Simulation summary

monoclinic ZrO2 [P21/c], Ag on Zr's site, net spin 1 μB at charge -2 and 0 μB at charge -3 / HISS (remark: such barriers missed their lab check, and real ones can be far lower) / classical electron capture barrier at charge -2 from the configuration coordinate diagram 0.44 eV / Marcus barrier for conduction-band electron capture by the -2 charge state 0.42 eV
4H-SiC, P-for-C substitution paired with a Mg-for-Si substitution (P(C)–Mg(Si)), on the quasi-cubic site of C and the quasi-cubic site of Si, net spin 1 μB at charge 0 and 0 μB at charge -1 / DD-r2SCAN (remark: from an extrapolated curve; such barriers missed their lab check, and real ones can be far lower) / hole capture barrier Eb (classical, CCD, initial charge state q = -1) 0.36 eV